A C atom (in C4FeO4; bonded to O and Fe; one of 4 alike) of the adsorbed product of the step Fe(CO)5 → Fe(CO)4* + CO on hydroxylated monoclinic HfO2(-111) surface (2.3 terminal OH/nm², 2.3 bridging OH/nm²) (coverage 0.76 per nm²) was studied in r²SCAN on r²SCAN+rVV10 geometries (remark: the product may have lower forms; less sure, as electrons probably drifted into a level that the hole pulls down), where its final-state Bader charge of C, including the core-hole charge equals 0.30 e and its core-hole-induced increase in the adsorbate's Bader electron count (overestimates CT) equals 0.20.